First-principles data

Mo2TaZr (space group Fm-3m, no. 225) by r²SCAN => density of states within about 0.2 eV of the Fermi level 1.146 states/eV per atom, mean Fermi velocity 5.326 10⁵ m/s, shear modulus (Hill average) 42.97 GPa, Young's modulus (Hill average) 120.1 GPa, elastic constant C11 292.9 GPa, elastic constant C12 147.4 GPa
In3Sn (space group I4/mmm) by optB88-vdW (remark: doubtful) => density of states within about 0.2 eV of the Fermi level 0.469 states/eV per atom
Ag3AuSn2 (space group P-3m1, no. 164), lattice parameters set to Pd3AuSn2 values by AM05 => density of states within about 0.2 eV of the Fermi level 0.338 states/eV per atom
HfNZr3 (space group Pm-3m, no. 221) by PBEsol => density of states within about 0.2 eV of the Fermi level 0.825 states/eV per atom, shear modulus (Hill average) 80.19 GPa, Young's modulus (Hill average) 203.6 GPa, elastic constant C11 235.9 GPa, elastic constant C12 103.0 GPa, elastic constant C44 90.92 GPa
Ti3Ta2Zn (space group Cmmm) by LDA (VWN) (remark: doubtful: the cells may differ in a second way, such as a distortion that only some of them made, so their differences needn't come from the stated change) => density of states within about 0.2 eV of the Fermi level 1.252 states/eV per atom
CSi4Sn (space group Imm2, no. 44), under an applied pressure of 4 GPa by r²SCAN => density of states within about 0.2 eV of the Fermi level 0.136 states/eV per atom
TiCuAg (space group I4mm) by BLYP => density of states within about 0.2 eV of the Fermi level 0.621 states/eV per atom, mean Fermi velocity 2.511 10⁵ m/s, spin polarisation near the Fermi level 4.89 %, largest spin moment on one atom 0.329 μB
AuHfZr2 (space group P4/mmm, no. 123) by LDA => density of states within about 0.2 eV of the Fermi level 0.714 states/eV per atom, mean Fermi velocity 2.830 10⁵ m/s
S2Se4SnTi2 (space group C2, no. 5) by optB88-vdW => density of states within about 0.2 eV of the Fermi level 0.337 states/eV per atom
Au6PdZn (space group I4/mmm, no. 139), lattice parameters set to CdPdAu6 values by PBEsol (remark: doubtful) => density of states within about 0.2 eV of the Fermi level 0.330 states/eV per atom
NbVB8 (space group C2/m), at 12 GPa by HISS => density of states within about 0.2 eV of the Fermi level 0.233 states/eV per atom
Au2Ga2S3Se (space group R3m, no. 160) by r²SCAN => density of states within about 0.2 eV of the Fermi level 0.283 states/eV per atom
F6NO2Pt (space group Cmmm, no. 65), under an applied pressure of 1.5 GPa by r2SCAN+D3(BJ) => density of states within about 0.2 eV of the Fermi level 0.533 states/eV per atom, spin polarisation near the Fermi level -93.96 %, largest spin moment on one atom 0.416 μB
BaIn2Pt2 (space group I4/mmm, no. 139) by r2SCAN+SOC => density of states within about 0.2 eV of the Fermi level 0.569 states/eV per atom
fluorite-type CoSi2, +2.25% shear deformation between [110] and [001] by LDA => density of states within about 0.2 eV of the Fermi level 0.338 states/eV per atom, mean Fermi velocity 7.512 10⁵ m/s, energy relative to the unstrained cell 2.092 meV/atom, shear stress 2.309 GPa
F6FrPt (space group R-3m, no. 166) by r²SCAN => density of states within about 0.2 eV of the Fermi level 1.652 states/eV per atom
BaLa2Pt (space group R3m, no. 160), lattice parameters set to BaLa2Co values by BEEF-vdW => density of states within about 0.2 eV of the Fermi level 1.413 states/eV per atom, mean Fermi velocity 1.922 10⁵ m/s
TiSi (space group Cmcm) by SOGGA => density of states within about 0.2 eV of the Fermi level 0.374 states/eV per atom, mean Fermi velocity 3.438 10⁵ m/s
RuPdP (space group F-43m) by BLYP => density of states within about 0.2 eV of the Fermi level 0.499 states/eV per atom, mean Fermi velocity 5.871 10⁵ m/s, shear modulus (Hill average) 55.91 GPa, Young's modulus (Hill average) 150.5 GPa, elastic constant C11 319.1 GPa, elastic constant C12 85.10 GPa
AgCdZr6 (space group Pm-3, no. 200) by PBEsol => density of states within about 0.2 eV of the Fermi level 1.138 states/eV per atom, shear modulus (Hill average) 50.30 GPa, Young's modulus (Hill average) 130.6 GPa, elastic constant C11 204.7 GPa, elastic constant C12 59.65 GPa, elastic constant C44 39.23 GPa
AlCuTiZn (space group F-43m, no. 216), lattice parameters set to TiPdZnAl values by r²SCAN => density of states within about 0.2 eV of the Fermi level 0.489 states/eV per atom, mean Fermi velocity 3.658 10⁵ m/s, Drude plasma energy (mean over directions) 3.842 eV, resistivity times mean free path, ρλ (mean over directions) 15.60 10⁻¹⁶ Ω m²
TiMo3 (space group P4/mmm) by rSCAN => density of states within about 0.2 eV of the Fermi level 0.702 states/eV per atom, mean Fermi velocity 5.810 10⁵ m/s
AlGaZr4 (space group I422, no. 97) by r²SCAN => density of states within about 0.2 eV of the Fermi level 0.972 states/eV per atom, Drude plasma energy (mean over directions) 3.595 eV, Drude plasma energy (in the basal plane) 3.197 eV, Drude plasma energy (along c) 4.281 eV, resistivity times mean free path, ρλ (mean over directions) 14.31 10⁻¹⁶ Ω m², resistivity times mean free path, ρλ (in the basal plane) 17.31 10⁻¹⁶ Ω m²
CuGeLu (space group P63/mmc, no. 194), lattice parameters set to LuCuSi values by PBEsol => density of states within about 0.2 eV of the Fermi level 0.342 states/eV per atom